Crystal; Symmetry; Method; Remark; ΔEf [eV atom⁻¹]; lab value
Al₂Ga₄P₃As₃; P4̄m2; LAK; doubtful: it includes the strain energy of another functional's geometry; -0.6; -
KCaSb; P4/nmm; DFT-PBEsol; -; -0.8; -
As₂Se₃; P3̄m1; rVV10; -; -0.1; As2Se3 (rhomb): formation enthalpy -102.5 kJ/mol (298 K)
GaAlAg₂S₂Te₂; P1; BEEF-vdW; -; -0.5; -
Cu₂BaSrAs₂; P3̄m1; WC; -; -0.8; -
HgAg₂SbTe₄; I4̄2m; DFT-PBEsol; -; 0.0; -
Pd₂Te₂I₃Br; Pm; rVV10; -; -0.5; -
GaCaN; P4/nmm; DFT-r2SCAN; -; -0.9; -